Task: estimate the harmonic transition-state theory on RPBE//rev-vdW-DF2 result for the surface reaction Al(CH₃CH(CH₂)CH₃)Cl₂(ads) → AlCl₂(ads) + CH₃CH(CH₂)CH₃(ads) on CoAl(110), Al/Co-terminated (remark: no saddle, as the path falls straight to the products).
Answer: log10 of the forward rate constant in s⁻¹ (200 °C) 10.1, log10 of the forward rate constant in s⁻¹ (300 °C) 10.5, log10 of the forward rate constant in s⁻¹ (400 °C) 10.8, log10 of the backward rate constant in s⁻¹ (300 °C, per site at unit coverages) 7.5 and log10 of the reaction probability per collision from the gas (300 °C) -3.2

Q: What does harmonic transition-state theory on rev-vdW-DF2 give for the reaction SiI3* → SiI2* + I* on Cu(111) (remark: this method missed its lab check on barriers; the path may rise further; only an estimate, as no saddle converged; further bonds break past the saddle)?
A: The log10 of the forward rate constant in s⁻¹ (200 °C) is 12.1, the log10 of the forward rate constant in s⁻¹ (300 °C) is 12.1, the log10 of the forward rate constant in s⁻¹ (400 °C) is 12.1 and the log10 of the backward rate constant in s⁻¹ (300 °C, per site at unit coverages) is 9.4.

Q: What does harmonic transition-state theory on optB88-vdW//rev-vdW-DF2 give for the reaction Ir(Me-amd)(CO)2* + O* → Ir(CH3NC(CH3)NCH2)(CO)2* + OH* on Ir(111) (Me-amd: N,N'-dimethylacetamidinate) (remark: the same calculation in rev-vdW-DF2 missed its lab check on barriers)?
A: The log10 of the forward rate constant in s⁻¹ (200 °C, per site at unit coverages) is -0.3, the log10 of the forward rate constant in s⁻¹ (300 °C, per site at unit coverages) is 1.8, the log10 of the forward rate constant in s⁻¹ (400 °C, per site at unit coverages) is 3.3 and the log10 of the backward rate constant in s⁻¹ (300 °C, per site at unit coverages) is 4.3.

Task: estimate the harmonic transition-state theory on r2SCAN+rVV10//rev-vdW-DF2 result for the elementary step *SiI₃N(C(CH₃)(NCH₃))(CH₃) → *SiI₂N(C(CH₃)(NCH₃))(CH₃) + *I over CoSi₂(111) (Si-terminated) (remark: the same calculation in rev-vdW-DF2 missed its lab check on barriers; a lower, chelated state may have been missed).
Answer: log10 of the forward rate constant in s⁻¹ (200 °C) 9.0, log10 of the forward rate constant in s⁻¹ (300 °C) 9.7 and log10 of the forward rate constant in s⁻¹ (400 °C) 10.1

Task: estimate the harmonic transition-state theory on rev-vdW-DF2 result for the reaction Al(CH3)3F* → Al(CH3)3* + F* on Al-terminated RuAl(100) precovered with 16.7 F per nm² (1.07 nm² cell) (remark: this method missed its lab check on clean surfaces' barriers; the surface itself rearranges; an adsorbed state may be short-lived; the barrier may be far too high, as the path may not begin at the reactant's lowest pose; the saddle has no imaginary mode on a rigid slab; the layer rearranges into a higher form than its reference, and a lower one may exist; the search may have missed a lower arrangement of the layer).
Answer: log10 of the forward rate constant in s⁻¹ (200 °C) 4.8, log10 of the forward rate constant in s⁻¹ (300 °C) 6.1, log10 of the forward rate constant in s⁻¹ (400 °C) 7.0 and log10 of the backward rate constant in s⁻¹ (300 °C, per site at unit coverages) 7.1

Q: What does harmonic transition-state theory on optB88-vdW//rev-vdW-DF2 give for the elementary step RuCl₄* + H* → RuCl₃* + HCl* on Ru(0001) (remark: the same calculation in rev-vdW-DF2 missed its lab check on barriers; probably too high; only an estimate, as no saddle converged)?
A: The log10 of the forward rate constant in s⁻¹ (200 °C, per site at unit coverages) is -4.3, the log10 of the forward rate constant in s⁻¹ (300 °C, per site at unit coverages) is -0.7 and the log10 of the forward rate constant in s⁻¹ (400 °C, per site at unit coverages) is 1.9.

Q: What does harmonic transition-state theory on optB88-vdW//rev-vdW-DF2 give for the reaction CHCHCHCHCHO* → CCHCHCHCHO* + H* on Ni(111) (remark: the same calculation in rev-vdW-DF2 missed its lab check on barriers)?
A: The log10 of the forward rate constant in s⁻¹ (200 °C) is 7.7, the log10 of the forward rate constant in s⁻¹ (300 °C) is 8.8, the log10 of the forward rate constant in s⁻¹ (400 °C) is 9.6 and the log10 of the backward rate constant in s⁻¹ (300 °C, per site at unit coverages) is 8.2.

Q: What does harmonic transition-state theory on r2SCAN+rVV10//rev-vdW-DF2 give for the reaction COH* → OH* + C* on Si-terminated C49-TiSi2(021) (axes a < c < b) (remark: the same calculation in rev-vdW-DF2 missed its lab check on barriers)?
A: The log10 of the forward rate constant in s⁻¹ (200 °C) is 9.5, the log10 of the forward rate constant in s⁻¹ (300 °C) is 9.9, the log10 of the forward rate constant in s⁻¹ (400 °C) is 10.3 and the log10 of the backward rate constant in s⁻¹ (300 °C, per site at unit coverages) is -8.2.

Q: What does harmonic transition-state theory on optB88-vdW//rev-vdW-DF2 give for breakdown of CHCH(C)O already adsorbed on rhodium (211) into CHCHO* and adsorbed C (remark: the same calculation in rev-vdW-DF2 missed its lab check on barriers)?
A: The log10 of the forward rate constant in s⁻¹ (200 °C) is 9.1, the log10 of the forward rate constant in s⁻¹ (300 °C) is 9.8, the log10 of the forward rate constant in s⁻¹ (400 °C) is 10.4 and the log10 of the backward rate constant in s⁻¹ (300 °C, per site at unit coverages) is 0.9.

Q: What does harmonic transition-state theory on r2SCAN+rVV10//rev-vdW-DF2 give for Al(acac)(CH₃)* → Al(CH₃)* + acac* on the Al/Ni-terminated NiAl(110) surface (acac: acetylacetonate) (remark: the same calculation in rev-vdW-DF2 missed its lab check on barriers; DFT didn't follow the whole path)?
A: The log10 of the forward rate constant in s⁻¹ (200 °C) is 1.4, the log10 of the forward rate constant in s⁻¹ (300 °C) is 3.4, the log10 of the forward rate constant in s⁻¹ (400 °C) is 4.7 and the log10 of the backward rate constant in s⁻¹ (300 °C, per site at unit coverages) is 9.7.

Task: estimate the harmonic transition-state theory on r2SCAN+rVV10//rev-vdW-DF2 result for the dissociation of adsorbed CF₂O into adsorbed CFO and F on Co(0001) (remark: the same calculation in rev-vdW-DF2 missed its lab check on barriers).
Answer: log10 of the forward rate constant in s⁻¹ (200 °C) 12.5, log10 of the forward rate constant in s⁻¹ (300 °C) 12.6, log10 of the forward rate constant in s⁻¹ (400 °C) 12.6, log10 of the backward rate constant in s⁻¹ (300 °C, per site at unit coverages) 0.4 and log10 of the reaction probability per collision from the gas (300 °C) -0.1

Task: estimate the harmonic transition-state theory on optB88-vdW//rev-vdW-DF2 result for the reaction W((CH3)3CN)* → W(CH3C(CH2)(CH3)N)* + H* on W(110) (remark: the same calculation in rev-vdW-DF2 missed its lab check on barriers; a bond is so stretched that an adsorbate may be little more than its pieces; a ligand is bound by another atom than usual; the barrier may be far too high, as the path may not begin at the reactant's lowest pose).
Answer: log10 of the forward rate constant in s⁻¹ (200 °C) 0.0, log10 of the forward rate constant in s⁻¹ (300 °C) 2.2 and log10 of the forward rate constant in s⁻¹ (400 °C) 3.9

Task: estimate the harmonic transition-state theory on r2SCAN+rVV10//rev-vdW-DF2 result for the ring-opening step cyclo[CCHCHCHCH]* → CHCHCHCCH* on the Si-terminated NiSi₂(111) surface (remark: the same calculation in rev-vdW-DF2 missed its lab check on barriers).
Answer: log10 of the forward rate constant in s⁻¹ (200 °C) -7.9, log10 of the forward rate constant in s⁻¹ (300 °C) -4.1, log10 of the forward rate constant in s⁻¹ (400 °C) -1.5 and log10 of the backward rate constant in s⁻¹ (300 °C) 2.1

Task: estimate the harmonic transition-state theory on rev-vdW-DF2 result for the reaction Al(CH3CH(CH2)CH3)2* → Al(CH3CH(CH2)CH3)* + CH3CH(CH2)CH3* on Al/Ir-terminated IrAl(110) (remark: this method missed its lab check on barriers).
Answer: log10 of the forward rate constant in s⁻¹ (200 °C) 7.8, log10 of the forward rate constant in s⁻¹ (300 °C) 8.7, log10 of the forward rate constant in s⁻¹ (400 °C) 9.4 and log10 of the backward rate constant in s⁻¹ (300 °C, per site at unit coverages) 6.5

Task: estimate the harmonic transition-state theory on RPBE//rev-vdW-DF2 result for the reaction Cu(acac)2* → Cu(CH3C(O)CHC(CH2)O)(acac)* + H* on Al-terminated θ-CuAl2(001) precovered with 21.9 Cu per nm² (1.83 nm² cell, acac: acetylacetonate) (remark: the surface itself rearranges; the layer rearranges into a lower form than its reference; an adsorbed state may be short-lived; it may split as it lands; counts from the reactant's rearranged layer; the top may be too high, as its layer is in a higher form than the reactant's; the layer is metastable; may be too fast, as any rise to the separated fragments isn't counted).
Answer: log10 of the forward rate constant in s⁻¹ (200 °C) -2.3, log10 of the forward rate constant in s⁻¹ (300 °C) 0.1 and log10 of the forward rate constant in s⁻¹ (400 °C) 1.8

Task: estimate the harmonic transition-state theory on RPBE//rev-vdW-DF2 result for the dissociation of adsorbed BH₂OH into adsorbed BHOH and H on Mo(110).
Answer: log10 of the forward rate constant in s⁻¹ (200 °C) 12.3, log10 of the forward rate constant in s⁻¹ (300 °C) 12.5, log10 of the forward rate constant in s⁻¹ (400 °C) 12.6, log10 of the backward rate constant in s⁻¹ (300 °C, per site at unit coverages) 9.0 and log10 of the reaction probability per collision from the gas (300 °C) 0.0

Task: estimate the harmonic transition-state theory on rev-vdW-DF2 result for SiH₂I₂* → SiHI₂* + H* on the Ni/Si-terminated NiSi(010) surface (lattice parameters b < a < c) (remark: this method missed its lab check on barriers).
Answer: log10 of the forward rate constant in s⁻¹ (200 °C) 12.9, log10 of the forward rate constant in s⁻¹ (300 °C) 13.0, log10 of the forward rate constant in s⁻¹ (400 °C) 13.0 and log10 of the reaction probability per collision from the gas (300 °C) 0.0

Task: estimate the harmonic transition-state theory on RPBE//rev-vdW-DF2 result for I ligand detachment on Al-terminated Al₃Ta(110) (Al(CH₃CH(CH₂)CH₃)I → Al(CH₃CH(CH₂)CH₃) + I, all species adsorbed) (remark: no saddle was found on the path).
Answer: log10 of the forward rate constant in s⁻¹ (200 °C) 10.9, log10 of the forward rate constant in s⁻¹ (300 °C) 11.4, log10 of the forward rate constant in s⁻¹ (400 °C) 11.7 and log10 of the backward rate constant in s⁻¹ (300 °C, per site at unit coverages) 13.1

Q: What does harmonic transition-state theory on optB88-vdW//rev-vdW-DF2 give for the reaction AlClF2* → AlClF* + F* on Al-terminated Al3Ti(110) (remark: the same calculation in rev-vdW-DF2 missed its lab check on barriers)?
A: The log10 of the forward rate constant in s⁻¹ (200 °C) is 6.2, the log10 of the forward rate constant in s⁻¹ (300 °C) is 7.4, the log10 of the forward rate constant in s⁻¹ (400 °C) is 8.2, the log10 of the backward rate constant in s⁻¹ (300 °C, per site at unit coverages) is 11.5 and the log10 of the reaction probability per collision from the gas (300 °C) is 0.0.

Task: estimate the harmonic transition-state theory on r2SCAN+rVV10//rev-vdW-DF2 result for the reaction Sc(Me-amd)(Cp)* → Sc(Cp)* + Me-amd* on Al/Sc-terminated Al3Sc(111) (Me-amd: N,N'-dimethylacetamidinate) (remark: the same calculation in rev-vdW-DF2 missed its lab check on barriers; no saddle, and the path may rise further).
Answer: log10 of the forward rate constant in s⁻¹ (200 °C) 5.2, log10 of the forward rate constant in s⁻¹ (300 °C) 6.4, log10 of the forward rate constant in s⁻¹ (400 °C) 7.2 and log10 of the backward rate constant in s⁻¹ (300 °C, per site at unit coverages) 11.7

Q: What does harmonic transition-state theory on optB88-vdW//rev-vdW-DF2 give for the reaction SiCl3F* → SiCl2F* + Cl* on Si-terminated tetragonal WSi2(112) (remark: the same calculation in rev-vdW-DF2 missed its lab check on barriers; DFT didn't follow the whole path; the saddle is mainly another motion than the bond's breaking)?
A: The log10 of the forward rate constant in s⁻¹ (200 °C) is 8.7, the log10 of the forward rate constant in s⁻¹ (300 °C) is 9.3, the log10 of the forward rate constant in s⁻¹ (400 °C) is 9.7, the log10 of the backward rate constant in s⁻¹ (300 °C, per site at unit coverages) is -2.9 and the log10 of the reaction probability per collision from the gas (300 °C) is -2.8.

Task: estimate the harmonic transition-state theory on r2SCAN+rVV10//rev-vdW-DF2 result for Si₂H₆* dissociation into SiH₃SiH₂* and H* on the Si-terminated (112) surface of tetragonal MoSi₂ with 12.1 preadsorbed O atoms per nm² (1.24 nm² cell) (remark: the same calculation in rev-vdW-DF2 missed its lab check on clean surfaces' barriers; the surface itself rearranges; the layer has a lower arrangement that the search missed; may include a further rebuilding of the surface).
Answer: log10 of the forward rate constant in s⁻¹ (200 °C) 1.4, log10 of the forward rate constant in s⁻¹ (300 °C) 3.4, log10 of the forward rate constant in s⁻¹ (400 °C) 4.8 and log10 of the backward rate constant in s⁻¹ (300 °C, per site at unit coverages) 0.9

Task: estimate the harmonic transition-state theory on rev-vdW-DF2 result for the dissociation of adsorbed HfH into adsorbed Hf and adsorbed H on Hf/N-terminated HfN(100) (remark: this method missed its lab check on barriers; the program warned about an electronic state).
Answer: log10 of the forward rate constant in s⁻¹ (200 °C) 3.6, log10 of the forward rate constant in s⁻¹ (300 °C) 5.3, log10 of the forward rate constant in s⁻¹ (400 °C) 6.5 and log10 of the backward rate constant in s⁻¹ (300 °C, per site at unit coverages) 10.7

Q: What does harmonic transition-state theory on rev-vdW-DF2 give for the dissociation of adsorbed CH₃NC(CH₃)NCH₂ into adsorbed CH₃NC(CH₃)NCH and H on the Al/Rh-terminated RhAl(110) surface (remark: this method missed its lab check on barriers)?
A: The log10 of the forward rate constant in s⁻¹ (200 °C) is 7.1, the log10 of the forward rate constant in s⁻¹ (300 °C) is 8.2, the log10 of the forward rate constant in s⁻¹ (400 °C) is 9.0, the log10 of the backward rate constant in s⁻¹ (300 °C, per site at unit coverages) is 7.7 and the log10 of the reaction probability per collision from the gas (300 °C) is 0.0.